[r2SCAN+rVV10] rhombohedral Tl2MgC2O6 (R-3m, rhombohedral): ΔEf = -1.7 eV atom⁻¹